Computed values

compound  system  theory  remark  result
bare Cu(111)  reaction Hf(NMe2)4 → Hf(NMe2)3* + NMe2* (Hf(NMe2)4 = tetrakis(dimethylamido)hafnium) at a full inhibitor layer of octylphosphonic acid (bound by OctPO3H2 → PC8H18O3* + ½ H2; 5.4 per nm²), less one molecule per cell,, 1.48 nm² cell, gas at 10 Pa  transition-state theory on r2SCAN+rVV10  not checked against measurements; a surface atom is drawn up, over an unknown barrier; from a constrained structure, not a true saddle; its electronic state is in doubt; the final products' energy is unknown; the inhibitors move aside, over an unknown barrier; the reference layer relaxed to a lower form; with estimated vibrations  log10 of the net rate per site in s⁻¹, ignoring competing reactions (150 °C) -61.8; log10 of the net rate per site in s⁻¹, ignoring competing reactions (250 °C) -51.0; log10 of the net rate per site in s⁻¹, ignoring competing reactions (350 °C) -43.7
amorphous MoO3 with an OH density of 4.1 nm⁻², as a model of native Mo oxide  reaction O-H* + MoO2Cl2 → O-MoO2Cl* + HCl at a full inhibitor layer of ethanol (bound by EtOH + OH* → C2H5O* + H2O; 3.4 per nm²), 1.46 nm² cell, gas at 10 Pa  transition-state theory on optB88-vdW//r2SCAN+rVV10  not checked against measurements; from a constrained structure, not a true saddle; one patch of a glass that a learned potential made; the separated products may be too high; with estimated vibrations  log10 of the net rate per site in s⁻¹, ignoring competing reactions (250 °C) -1.2; log10 of the net rate per site in s⁻¹, ignoring competing reactions (400 °C) -1.2; log10 of the net rate per site in s⁻¹, ignoring competing reactions (550 °C) -1.1
clean Ru(10-10)  reaction [C6H5N]H* + MoO2Cl2 → [C6H5N]MoOCl2(OH)* at a full inhibitor layer of aniline (bound by aniline → C6H6N* + ½ H2; 3.3 per nm²), 0.92 nm² cell, gas at 10 Pa  transition-state theory on rev-vdW-DF2//r2SCAN+rVV10  not checked against measurements; an unconfirmed saddle; its electronic state is in doubt; r2SCAN+rVV10's magnetism here may be an artefact; the product can fall back, so it assumes a further step that takes 1 s; with estimated vibrations  log10 of the net rate per site in s⁻¹, ignoring competing reactions (250 °C) -7.0; log10 of the net rate per site in s⁻¹, ignoring competing reactions (400 °C) -8.5; log10 of the net rate per site in s⁻¹, ignoring competing reactions (550 °C) -9.4
amorphous WO3 surface bearing 4.1 OH groups per square nanometer, a model of the native oxide on W metal  reaction O-[C5H13O2Si]* + MoO2Cl2 → O-MoOCl2(O[C5H13O2Si])* at a full inhibitor layer of trimethoxy(propyl)silane (bound by Si(nPr)(OMe)3 + H* → SiC5H13O2* + CH4O; 2.0 per nm²), less one molecule per cell,, 1.46 nm² cell, gas at 10 Pa  transition-state theory on r2SCAN+rVV10  not checked against measurements; from a constrained structure, not a true saddle; one patch of a glass that a learned potential made; the product can fall back, so it assumes a further step that takes 1 s; with estimated vibrations  log10 of the net rate per site in s⁻¹, ignoring competing reactions (250 °C) -12.4; log10 of the net rate per site in s⁻¹, ignoring competing reactions (400 °C) -12.7; log10 of the net rate per site in s⁻¹, ignoring competing reactions (550 °C) -12.9
clean Mo(110)  reaction MoO2Cl2 → MoO2Cl2* (between the inhibitors) at a full inhibitor layer of hexanethiol (bound by HexSH → C6H13S* + ½ H2; 5.9 per nm²), less one molecule per cell,, 1.54 nm² cell, gas at 10 Pa  transition-state theory on r2SCAN+rVV10  not checked against measurements; from a constrained structure, not a true saddle; the adsorbed precursor is ionized, so this holds only at about one per cell; the inhibitors move aside, over an unknown barrier; the reference layer relaxed to a lower form; the top may be a constrained point on the way into the layer; with estimated vibrations  log10 of the net rate per site in s⁻¹, ignoring competing reactions (250 °C) 0.0; log10 of the net rate per site in s⁻¹, ignoring competing reactions (400 °C) -0.1; log10 of the net rate per site in s⁻¹, ignoring competing reactions (550 °C) -0.1
amorphous HfO2 with 6.7 OH per nm²  reaction [C5H7O2]* + Hf(MeCp)2Me2 → Me* + [C5H7O2]Hf(MeCp)2Me* (Hf(MeCp)2Me2 = dimethylbis(methylcyclopentadienyl)hafnium) at a full inhibitor layer of acetylacetone (enol) (bound by Hacac + OH* → C5H7O2* + H2O; 3.3 per nm²), 1.19 nm² cell, gas at 10 Pa  transition-state theory on ωB97M-V//r2SCAN+rVV10  not checked against measurements; from a constrained structure, not a true saddle; one patch of a glass that a learned potential made; the final products' energy is unknown; with estimated vibrations  log10 of the net rate per site in s⁻¹, ignoring competing reactions (150 °C) -28.0; log10 of the net rate per site in s⁻¹, ignoring competing reactions (250 °C) -23.2; log10 of the net rate per site in s⁻¹, ignoring competing reactions (350 °C) -20.0
clean W(110)  reaction SiH3(NiPr2) → SiH3* + NiPr2* (SiH3(NiPr2) = (diisopropylamino)silane) at a full inhibitor layer of butanethiol (bound by BuSH → C4H9S* + ½ H2; 6.1 per nm²), less one molecule per cell,, 1.48 nm² cell, gas at 10 Pa  transition-state theory on rev-vdW-DF2//r2SCAN+rVV10  not checked against measurements; from a constrained structure, not a true saddle; the final products' energy is unknown; the reference layer relaxed to a lower form; with estimated vibrations  log10 of the net rate per site in s⁻¹, ignoring competing reactions (150 °C) -47.6; log10 of the net rate per site in s⁻¹, ignoring competing reactions (250 °C) -38.8; log10 of the net rate per site in s⁻¹, ignoring competing reactions (350 °C) -32.8
bare TiN(100)  reaction [C5H7O2]* + Mo(cht)(CO)3 → [C5H7O2]Mo(cht)(CO)2* + CO (Mo(cht)(CO)3 = tricarbonyl(cycloheptatriene)molybdenum) at a full inhibitor layer of acetylacetone (enol) (bound by Hacac → C5H7O2* + ½ H2; 3.4 per nm²), 1.78 nm² cell, gas at 10 Pa  transition-state theory on optB88-vdW//r2SCAN+rVV10  not checked against measurements; from a constrained structure, not a true saddle; its electronic state is in doubt; the final products' energy is unknown; with estimated vibrations  log10 of the net rate per site in s⁻¹, ignoring competing reactions (150 °C) -58.0; log10 of the net rate per site in s⁻¹, ignoring competing reactions (250 °C) -47.5; log10 of the net rate per site in s⁻¹, ignoring competing reactions (350 °C) -40.4